## V₂S (P4/nmm)
HISS results
near-Fermi-level density of states (DOS, window half-width ≈ 0.4 eV): 0.396 states/eV per atom

## Mg2Ge (P-62m)
r2SCAN+SOC results
mean atomic volume: 20 Å3/atom

## Y₅C (R3̄m), neutral V_C, supercell of 24 atoms
DFT (r2SCAN) results
average displacement of first-nearest-neighbor atoms away from the defect site: 0.097 angstrom
largest atomic shift in the host crystal: 0.104 angstrom

## Pt₄Co₂Cu₂Fe (Cm)
MACE-MPA-0 (machine-learned potential) results
G_VRH: 75.01 GPa
modulus of elasticity (Hill average): 199.9 GPa
frequency of the highest optical mode at Γ in the computed cell: 207.0 cm^-1
mixing enthalpy with respect to C2/m Fe₃Co₂Pt₄ and C2/m Cu₃Co₂Pt₄: 3.395 meV atom⁻¹
Voigt-Reuss-Hill Poisson ratio ν_VRH: 0.332
longitudinal acoustic velocity (polycrystalline average): 4.508 km s⁻¹

## Nb₂Ta₄C₃ (P3m1), P_C (site 1 of 3), 1 out of 12
optB86b-vdW results
remark: doubtful: it includes the strain energy of another functional's geometry
substitution energy E_sub: 2.1 eV

## IrTaTi₂(110) slab (P4/mmm), 6.5 Å thin film
WC results
near-Fermi-level density of states (DOS, window half-width ≈ 0.2 eV): 1.218 states/eV per atom

## BiMg₂O₄ (I4₁/amd), neutral V_Mg, supercell of 28 atoms
hybrid DFT (HSE06) results
remark: doubtful: the run may have ended in a false, metastable or unconverged electronic or spin state
near-Fermi-level density of states (DOS, window half-width ≈ 0.4 eV): 0.131 states/eV per atom

## TiNa₂TeO₆(112̄0) slab (R3̄), 5.4 Å thin film
DFT-LDA results
electron affinity: 3.8 eV